HISS predicts that a near-interface Si vacancy in Al2O3/Si(001) (0.2 Å into the Si from interface 1, the upper (001) face of Si against Al2O3, at a site bonded to 2 O + 2 Si) (remark: one site in one model; includes a wider rearrangement of the stack; the carrier is trapped on other atoms nearby; its rebonding leaves an atom further out short of a bond; not converged with the cell's size; the same calculation in HSE06 missed its lab check) has an effective correlation energy U_eff at charge state -1 of -0.23 eV.

r²SCAN+rVV10//rev-vdW-DF2 predicts that the reaction Ir(cod)(Cp)* → Ir(Cp)* + cod* on Ir(211) precovered with 7.7 NH per nm² (1.82 nm² cell, cod: 1,5-cyclooctadiene) (remark: the same calculation in rev-vdW-DF2 missed its lab check on clean surfaces' barriers; DFT didn't follow the whole path) has an E_TS − E(gas-phase reactant) of 1.23 eV.

r²SCAN+rVV10 gives a substrate-free GeO2 film (tetragonal rutile, P42/mnm) with (110) orientation and 6 layers of cations (2×1 cell, bare, doped with 2 N for O and 1 O vacancy per 36 Å² cell, dopants in the second cation layer) (remark: this method missed its lab check) a segregation energy relative to the middle of the film (negative if favorable) of -0.239 eV per N.

HSE06 predicts that polar orthorhombic (Pca21) HfO2 with Se on 3.12% of the anion sites (stress-free, Hf32O62Se2 cell, single domain, axis 1 the long one and 3 along the polarization as counted from fluorite) (remark: not checked against measurements) has a stiffness matrix element C44 of 69 GPa, a stiffness matrix element C55 of 86 GPa and a stiffness matrix element C66 of 128 GPa.

RPBE//r²SCAN+rVV10 predicts that the reaction AlCH3(g) + H* → AlH(CH3)* (insertion in a surface bond) at a surface Si atom on H-covered 3C-SiC(001)-2×1 (1.52 nm² cell) (remark: not checked against measurements) has an adsorption energy of the reactant before it reacts (negative values mean binding) of 0.01 eV and an E_rxn (product vs. separated reactants) of -1.13 eV.

r²SCAN+rVV10 on rescaled r²SCAN geometries predicts that S trapped at a vacancy of Rh in RhAl (space group Pm-3m) (S next to 8 Al and 5 Rh, including the vacancy's formation, S taken from S2 gas, removed Rh referred to the pure element) (remark: not checked against measurements) has a solution energy E_sol excluding zero-point energy of 3.30 eV and a solution energy with zero-point vibrational energy (ZPVE) evaluated at the r2SCAN level of 3.31 eV.

r²SCAN+rVV10 predicts that the reaction Zn-O-H* + SiH(NMe2)3 → Zn-O-SiH(NMe2)2* + HNMe2 (next cycle's ligand exchange; following O-H* + ZnMe2 → O-ZnMe* + CH4 and then O-ZnMe* + H2O → O-Zn(OH)* + CH4; the grafted Zn is bonded to one O and one OH of the surface) on α-cristobalite SiO2(101) with 4.9 single silanols per nm² (1.63 nm² cell) (remark: the reference surface relaxed to a lower form) has a highest occupied level of the slab relative to the vacuum level before the reaction of -7.33 eV, a position of the initial slab's lowest empty electronic state relative to E_vac of -1.65 eV and a change in outward electric dipole moment per cell on forming the activated complex from the unreacted surface of 0.69 e Å.

DD-PBE0 on HSE06 geometries gives Ni on Zr's site in monoclinic ZrO2 (space group P21/c) (charge -2, spin 1, about C1 symmetry, nucleus: Zr with 7 O at 1.97 to 2.33 Å, 3.8 Å from the atom with the most spin) (remark: hardly checked against measurements for such a metal; the isotropic part is numerically unsure by about 3 MHz; the isotropic part lacks core polarization) a ⁹¹Zr Fermi contact term A_iso of -4.50 MHz.